Computed values

compound; symmetry; system; method; remark; result
a-InGaZnO4; -; "Zn atom (neighbours O at 2.00, 2.12, 2.14 and 2.15 Å; H at 1.72 Å; nearest metal In at 3.07 Å; 1.72 Å from the defect) at an O vacancy holding two H (charge +2; as one H on metal and a hydroxyl; the missing O was bonded to 2 Ga and 1 Zn; nearest metals Ga at 2.0 Å, Zn at 2.1 Å, Ga at 2.5 Å, Ga at 3.1 Å and In at 3.4 Å)"; HSE06 ΔSCF on r2SCAN geometries; "not checked against measurements; a learned potential made the glass; without the cell's charged background, about 0.2 eV higher per unit of positive charge"; core-level Zn 2p binding-energy shift (relative to its element's mean in the defect-free film) 0.16 eV
NiAl; Pm-3m; off-center C on Ni's site; r²SCAN; -; "relaxation volume (216-site supercell) 2.7 Å³; distance from the defect atom to the nearest Ni atom 1.93 Å; displacement of the C defect atom from the center of its site 1.16 Å; Bader charge of the C defect atom -2.52 e"